- Pd2InAl (space group P4/mmm): hybrid DFT (HSE06) bulk modulus K 141 GPa